Simulation summary

When pyrite-type platinum dioxide is calculated with MACE-MPA-0 (machine-learned potential), the formation energy is -0.56 eV/atom. Experiment gives PtO2 (phase not stated) a formation enthalpy of -134 kJ/mol (298 K).

When intermetallic AlGaSnBi₂ (P4₂/mmc) is calculated with DFT-r2SCAN (remark: doubtful: it includes the strain energy of another functional's geometry), the formation energy is 0.25 eV/atom.